Calculated properties

Within r²SCAN-D4/SMD//B3LYP-D4 with no outer waters, the aqueous conversion of [NiF2(H2O)4] (octahedral, triplet) to [NiF2(H2O)3] (square pyramidal, triplet) (balanced by liquid water) (remark: not checked against measurements) is found to have a standard Gibbs free energy change at 25 °C of 18.2 kJ mol⁻¹.
An O atom (bonded to 2 Hf at 1.96 to 1.99 Å and 1 Ti at 2.06 Å; 2.0 Å into the monoclinic HfO2(010) from the electrode's outer plane) in a stack of monoclinic HfO2(010) sandwiched between TiN(001) electrodes was studied in PBEsol ΔSCF on r²SCAN geometries (remark: atoms' shifts narrowly missed their lab check; one small model of the interface; the stack has a lower, rebuilt form; the shift's zero is unsure by a few tenths of an eV), where its O 1s XPS chemical shift referenced to the average binding energy of sites 3 to 5.5 Å from the metal in monoclinic HfO2(010) equals -0.29 eV, its initial-state O 1s CLS vs. the mean line in m-HfO2(010) 3–5.5 Å from the metal equals -0.16 eV and its final-state component of ΔEB(O 1s) relative to the average over sites 3–5.5 Å from the metal in monoclinic HfO2(010) equals -0.13 eV.
a free pair of neutral xenon and lanthanum atoms (for the lowest state found, signed by the polarity of the lanthanum end) was studied in scalar-relativistic r²SCAN, where its dipole moment at a separation of 0.8 Å equals 1.23 D, its dipole moment at a separation of 0.9 Å equals 0.69 D, its dipole moment at a separation of 1 Å equals 1.16 D, its dipole moment at a separation of 1.1 Å equals 1.42 D, its dipole moment at a separation of 1.2 Å equals 0.84 D and its dipole moment at a separation of 1.3 Å equals 1.28 D.
The reaction [C2H3O2]* + CoCp2 → C5H5* + [C2H3O2]Co(C5H5) (CoCp2 = bis(cyclopentadienyl)cobalt) at a full inhibitor layer of acetic acid (bound by AcOH + OH* → C2H3O2* + H2O; 3.4 per nm²), less one molecule per cell, on amorphous SiO2 surface bearing 4.1 OH groups per nm² (simulation cell cross-section 1.45 nm²) was studied in optB88-vdW//r²SCAN+rVV10 (remark: not checked against measurements; one patch of a glass that a learned potential made; the slab has a lower form), where its reaction energy from the separated reactants to the separated products equals 1.43 eV.
Within harmonic transition-state theory on RPBE//rev-vdW-DF2, CH3CH2CH2CH3(ads) → CH3CH2CH2CH2(ads) + H(ads) on Si-terminated Mo3Si(110) (remark: the barrier may be too low, as DFT didn't follow the whole path; the reactant is unbound in this method, so this means little) is found to have a base-10 logarithm of the forward reaction rate constant in s⁻¹ at 200 °C of -1.4, a base-10 logarithm of the forward reaction rate constant in s⁻¹ at 300 °C of 0.9 and a base-10 logarithm of the forward reaction rate constant in s⁻¹ at 400 °C of 2.5.
The reaction N-H* + Hf(NO3)4 → N-Hf(NO3)3* + HNO3 on AlN(0001), with NH2 on three in four of the top Al atoms and NH3 on the rest (1.00 nm² cell, gas at 10 Pa) was studied in transition-state theory on r²SCAN+rVV10 (remark: this method missed its lab check on sticking probabilities; a higher saddle may lie on the way; an upper limit; the adsorbed molecule has a nearly broken bond; the polar slab has an unscreened field), where its Arrhenius activation energy referenced to the adsorbed state at 250 °C equals 1.81 eV, its log10 of the prefactor of the reaction from the adsorbed state in s⁻¹ at 250 °C equals 13.6 and its log10 of the rate constant from the adsorbed state in s⁻¹ at 250 °C equals -3.9.
Within r²SCAN+rVV10//rev-vdW-DF2, the reaction 3 IrCl(CO)3(g) + 13/2 SiH3N(CH3)2(g) → Ir3Si5(s) + 13/2 CH3NCH2(g) + 3/2 SiCl2(g) + 9 CO(g) + 13 H2(g) (remark: this method missed its lab check, putting depositions too far uphill) is found to have an electronic reaction energy ΔEr of 10.68 eV, a reaction Gibbs energy at 200 °C with all gaseous species at partial pressures of 1 bar of -3.69 eV, a reaction Gibbs energy at 300 °C with all gaseous species at partial pressures of 1 bar of -6.25 eV and a reaction Gibbs energy at 400 °C with all gaseous species at partial pressures of 1 bar of -8.82 eV.
An O atom (bonded to 1 In and 2 Ga; 3.60 Å from the defect) at an O vacancy (charge 0; the missing O was bonded to 1 In, 1 Ga and 1 Zn; nearest metals In at 1.6 Å, Ga at 1.7 Å, Zn at 1.8 Å, In at 3.7 Å and Zn at 4.0 Å) in amorphous InGaZnO4 with a low mass density of 4.75 g cm⁻³ was studied in HSE06 on r²SCAN geometries (remark: such values missed their lab check; a learned potential made the glass), where its C_Q (e²qQ/h) of ¹⁷O equals 4.13 MHz.